Crystal & Space group & System & Method & Remark & Isotropic hyperfine parameter a for zirconium-91 [MHz] \\
\hline
m-ZrO$_{2}$ & - & Si-Si pair (Si$_{Zr}$–Si$_{Zr}$), charge -1, spin 1/2, about C1 symmetry, nucleus: Zr with 7 O at 2.07 to 2.26 Å, 3.37 Å from the atom with the most spin & HSE06 hybrid DFT & hardly checked against measurements for such a metal; this charge is never the stable one; much of the isotropic part may be the PAW potential's error; the isotropic part is numerically unsure by about 3 MHz; the orbital term is left out, and may be large; the isotropic part lacks core polarization & 19.4 \\
ordered Hf$_{0.5}$Zr$_{0.5}$O$_{2}$ & Pc, No. 7 & W-vacancy pair (W$_{Hf}$–Va$_{Zr}$), polar orthorhombic phase, Hf and Zr in alternate (001) planes, charge -1, spin 1/2, about C1 symmetry, nucleus: Zr with 7 O at 2.00 to 2.29 Å, 2.13 Å from the atom with the most spin & PBEsol on HSE06 geometries & this charge is never the stable one; the isotropic part is numerically unsure by about 3 MHz; the isotropic part lacks core polarization & 9.81 \\